DFT results

Compound & Symmetry & Theory & Result \\
\hline
InGaTe3 & Cc & r2SCAN with spin-orbit coupling & spin splitting at the top of the valence band with the r2SCAN meta-GGA 0.000 meV; coefficient of the k-linear term in the valence-band-edge spin splitting calculated with r2SCAN 0.26 eV Å; r2SCAN Rashba fraction of the VBM spin texture 83 %; uniaxial share of the spin texture around the valence band maximum, calculated with r2SCAN 69 %; overall uniaxial spin fraction at the valence band maximum in r²SCAN 69 % \\
CaHfN$_{2}$ & R$\bar{3}$m, No. 166 & r2SCAN with spin-orbit coupling & spin splitting at the top of the valence band with the r2SCAN meta-GGA 0.000 meV; coefficient of the k-linear term in the valence-band-edge spin splitting calculated with r2SCAN 0.00 eV Å; r2SCAN Rashba fraction of the VBM spin texture 0.00 %; CBM spin splitting (r2SCAN) 0.000 meV; linear-in-k spin-splitting parameter of the conduction band edge from r²SCAN 0.00 eV Å \\